| formula | symmetry | system | method | remark | principal ¹⁷O hyperfine value (smallest in size) [MHz] | principal ¹⁷O hyperfine value (middle in size) [MHz] | principal ¹⁷O hyperfine value (largest in size) [MHz] | core-polarization part of the isotropic ¹⁷O hyperfine coupling [MHz] |
|---|---|---|---|---|---|---|---|---|
| alpha-aluminum(III) oxide | R-3c | Y–O complex (Y_Al–O_i), charge +1, spin 1/2, about C1 symmetry, nucleus: O with 1 O at 1.32 Å, 2 Al at 1.90 to 2.09 Å and 1 Y at 2.44 Å, 1.32 Å from the atom with the most spin | HSE06 | - | 28.1 | 31.0 | -134 | 43.0 |
| m-zirconium(IV) oxide | - | Co substituting for Zr, charge +2, spin 5/2, about C1 symmetry, nucleus: O with 1 Co at 2.08 Å and 3 Zr at 2.11 to 2.23 Å, 2.08 Å from the atom with the most spin | HSE06 | a lower, rearranged state exists; the ground state is unsure | -8.62 | -9.40 | -19.8 | 2.74 |